Si(111) covered by 1 ML F (one per top Si atom), etch step (*Si)3Si• + HCl(g) → (*Si)3SiCl + H(g) (the dangling bond taking Cl from HCl), 1.15 nm^2 surface supercell / transition-state theory on RPBE//r²SCAN+rVV10 (remark: r2SCAN+rVV10 missed its lab check on barriers; semilocal DFT tends to lower or remove radicals' barriers) / log10 of the rate per vacant site in s⁻¹ for barrier crossing from the gas phase, 1 Torr and 25 °C -10.1 / log10 of the rate per vacant site in s⁻¹ for barrier crossing from the gas phase, 1 Torr and 250 °C -4.0 / log10 of the rate per vacant site in s⁻¹ for barrier crossing from the gas phase, 1 Torr and 600 °C -0.6
low-cristobalite SiO2(101) with 4.9 single silanol groups per square nanometre, reaction O-H* + Si2H6 → O-SiH3* + SiH4 (first ligand exchange), periodic surface cell, 1.63 nm² / transition-state theory on ωB97M-V//r²SCAN+rVV10 with a CCSD(T) cluster correction (remark: r2SCAN+rVV10 missed its lab check on barriers; a lower path may exist) / log₁₀ of the rate of crossing the barrier from the gas, per free site, in s⁻¹, at p = 1 Torr and T = 100 °C -19.4 / log₁₀ of the rate of crossing the barrier from the gas, per free site, in s⁻¹, at p = 1 Torr and T = 200 °C -15.0 / log₁₀ of the rate of crossing the barrier from the gas, per free site, in s⁻¹, at p = 1 Torr and T = 300 °C -12.1 / log₁₀ of the rate of crossing the barrier from the gas, per free site, in s⁻¹, at p = 1 Torr and T = 400 °C -10.0 / log10[k(100 °C)/s⁻¹], starting from the adsorbed state -13.8 / log10[k(200 °C)/s⁻¹], starting from the adsorbed state -8.5